Simulation summary

Y-Cu compound Y3Cu (space group P4/mmm), (110) face, 4.9 Å thick film by DFT-r2SCAN -> DOS within ~0.2 eV of EF 1.470 states/eV per atom
vanadium aluminum nitride (V2AlN) (space group R-3m) by DFT-PBEsol -> DOS within ~0.2 eV of EF 1.009 states/eV per atom, mean Fermi velocity ⟨vF⟩ 2.634 10⁵ m/s, Hill-averaged shear modulus GH 52.66 GPa, Hill-averaged Young's modulus 144.1 GPa, c11 330.1 GPa, c12 83.59 GPa
MgRuCoSi (space group F-43m), (110) surface, 10.3 Å film by DFT-HSE06 -> DOS within ~0.2 eV of EF 0.332 states/eV per atom
Sc-Zr-Zn compound ScZr2Zn6 (space group P6/mmm), (10-10) face, 19.2 Å thick film by vdW-DF2 -> DOS within ~0.2 eV of EF 0.961 states/eV per atom
Zr-Pd-In compound ZrPd5In4 (space group P4/mmm), (110) face, 7.1 Å thick film by DFT-r2SCAN -> DOS within ~0.2 eV of EF 0.557 states/eV per atom
μ-Fe6Nb7 (10-11) surface, 12.6 Å thick film by r2SCAN+rVV10 -> DOS within ~0.2 eV of EF 0.923 states/eV per atom, electron spin polarization in an energy window around EF 2.93 %, largest atomic spin magnetic moment 3.078 μB
Zr2O (space group P42/mnm), (001) surface, 9.8 Å film by DFT (LDA) -> DOS within ~0.2 eV of EF 0.816 states/eV per atom
hafnium titanium nitride (Hf2TiN) (space group Immm), (010) face, 10.2 Å thick film by HSE12s -> DOS within ~0.2 eV of EF 0.488 states/eV per atom